DFT results

At the LDA level, monoclinic In4AlGa3N7Sb (Pm, no. 6) shows a density of states within about 0.4 eV of the Fermi level of 0.077 states/eV per atom.
At the rev-vdW-DF2 level, trigonal ZrTiVN3 (P-3m1, no. 164) (P-3m1 order with 0% unlike pairs) shows a density of states within about 0.4 eV of the Fermi level of 0.543 states/eV per atom.
According to TPSS, monoclinic Ti8Si7Ge (P2/m, no. 10) has a density of states within about 0.4 eV of the Fermi level of 0.594 states/eV per atom.
At the GGA-PBE level, cubic MgCdTi4O8 (F-43m, no. 216) shows a density of states within about 0.4 eV of the Fermi level of 0.502 states/eV per atom, a spin polarisation near the Fermi level of 30.48 % and a largest spin moment on one atom of 0.466 μB.